rutile TiO2 (No. 136), Ni-for-Ti substitution, charge +2, spin 1, about Cs symmetry, nucleus: Ni with 6 O at 1.85 to 1.87 Å, part of the defect, 1.86 Å from the atom with the most spin
functional: DFT-HSE06
remark: transition-metal guests' couplings missed their lab check; a lower, rearranged state exists; the ground state is unsure; the orbital term is left out, and may be large
axial ⁶¹Ni hyperfine coupling b (A∥ = a + 2b): -1.01 MHz

MgO (Fm-3m), Ni on Mg's site, charge 0, spin 1, about Oh symmetry, nucleus: Ni with 6 O at 2.11 Å, part of the defect and with the most spin
functional: DFT-HSE06
remark: transition-metal guests' couplings missed their lab check; the orbital term is left out, and may be large
axial ⁶¹Ni hyperfine coupling b (A∥ = a + 2b): 0.00 MHz

tetragonal rutile SnO2, Ni-for-Sn substitution, charge -2, spin 1, about D2h symmetry, nucleus: Ni with 6 O at 2.08 to 2.09 Å, part of the defect and with the most spin
functional: r2SCAN on HSE06 geometries
remark: transition-metal guests' couplings missed their lab check; the orbital term is left out, and may be large
axial ⁶¹Ni hyperfine coupling b (A∥ = a + 2b): -2.91 MHz